Simulation summary

Calculations on Cs6CuAgO2 (P-6m2, #187) (-1.5% biaxial strain in the (0001) plane) with LDA yield a calculated E_gap of 1.49 eV.